DFT results

We ran PBE+D3(BJ) on Pt3SSe5 (#156) (-1.5% equibiaxial strain in (0001)) and found that its DOS near EF (about ±0.2 eV) is 0.223 states/eV per atom, its E_strained − E_unstrained is 5.307 meV per atom and its mean in-plane stress σ∥ (positive = tensile) is -2.924 GPa.
We ran PET-OMAD-S (machine-learned potential) on In2AsP (P-4m2) (+1.2% biaxial strain in the (001) plane) and found that its lowest zone-center optical phonon frequency (negative if imaginary) is 58.98 1/cm.
We ran Stillinger-Weber (force field) on Cd2SSe (P3m1) (P3m1 order with 50% unlike pairs) and found that its energy difference ΔE with respect to the P3m1 arrangement having 25% dissimilar-atom pairs is 0.003 meV per atom.
We ran MACE-MPA-0 (machine-learned potential) on ordered Ge0.5Si0.5O2 (#5) (-1.5% [001] uniaxial strain) and found that its E_strained − E_unstrained is 0.518 meV per atom and its uniaxial stress (+ tensile, − compressive) is -0.660 GPa.
We ran DFT-PBEsol on HfZrCN (P2/m) (-0.5% uniaxial strain along [001]) and found that its DOS near EF (about ±0.2 eV) is 0.252 states/eV per atom, its E_strained − E_unstrained is 0.510 meV per atom and its uniaxial stress (+ tensile, − compressive) is -2.251 GPa.
We ran DFT-PBE on Ho2Ni2In (#127) and found that its lattice parameter a is 7.357 Å and its cell parameter along the c axis is 3.641 Å.
We ran DFT-PBEsol on TiNbAl6 (#65) (-1.5% [100] uniaxial strain) and found that its atomic volume is 15.4 Å3/atom.
When TaW2 (#164) is calculated with PET-MAD-S 1.6 (machine-learned potential), the atomic volume is 16.5 Å3/atom.
When Mo3ReS5Se3 (P3m1) (-1.6% biaxial strain in the (0001) plane) is calculated with PBE+D3(BJ) (remark: doubtful: the cells may be in different spin or electronic states, so their differences needn't come from the stated change), the DOS near EF (about ±0.4 eV) is 0.252 states/eV per atom and the E_strained − E_unstrained is 6.484 meV per atom.
When ordered Ba0.5Sr0.5Hf0.5Ti0.5O3 (#47) is calculated with DFT-PBEsol, the heat of formation is -3.35 eV per atom.
When Ca2AlTaO6 (#123) is calculated with SevenNet-0 (machine-learned potential), the lowest zone-center optical phonon frequency (negative if imaginary) is -46.14 1/cm.
When K2PbClF6 (#225) (at a pressure of 0.5 GPa) is calculated with DFT-PBEsol, the DOS near EF (about ±0.2 eV) is 0.776 states/eV per atom.
We ran DFT-PBEsol on HfSiC2 (P63mc) and found that its average electron effective mass is 0.31 m0.
We ran MACE-MPA-0 (machine-learned potential) on CaSeO4 (Cmcm) (on the lattice of CaSO4) and found that its lowest zone-center optical phonon frequency (negative if imaginary) is 39.05 1/cm.
We ran PBE+D3(BJ) on a two-dimensional structure of elemental antimony (Sb) (remark: doubtful) and found that its WF is 3.70 eV.
We ran PET-OMat-S+D3(BJ) (machine-learned potential) on Hf3Si3N8 (#146) (remark: without LO-TO splitting) and found that its top zone-centre optical mode is 913 1/cm.